Simulation summary

4H-silicon carbide, P-Mg pair (P(Si)–Mg(Si)), 4H polytype, charge +1, spin 1, on the quasi-cubic site of Si and the quasi-cubic site of Si, about C1 symmetry, nucleus: C with 3 Si at 1.85 to 1.87 Å and 1 Mg at 2.14 Å, 3.5 Å from the atom with the most spin
functional: HSE
smallest-magnitude principal value of the ¹³C hyperfine tensor: -3.06 MHz
intermediate-magnitude principal value of the ¹³C hyperfine tensor: -4.03 MHz
A(¹³C) principal value (largest in magnitude): 65.9 MHz
core-polarization contribution to the ¹³C isotropic hyperfine coupling constant: -27.0 MHz

diamond (carbon), Mg–vacancy pair (Vac(C)–Mg(C)), charge -1, spin 3/2, about C2h symmetry, nucleus: C with 3 C at 1.49 to 1.51 Å and 1 Mg at 2.09 Å, with the most spin, mean of 4 alike
functional: HSE
remark: the ground state is unsure
smallest-magnitude principal value of the ¹³C hyperfine tensor: 31.9 MHz
intermediate-magnitude principal value of the ¹³C hyperfine tensor: 32.1 MHz
A(¹³C) principal value (largest in magnitude): 80.0 MHz
core-polarization contribution to the ¹³C isotropic hyperfine coupling constant: -18.2 MHz